First-principles data

[r2SCAN+SOC] B2 ruthenium monosilicide: average volume per atom = 12.4 Å³ per atom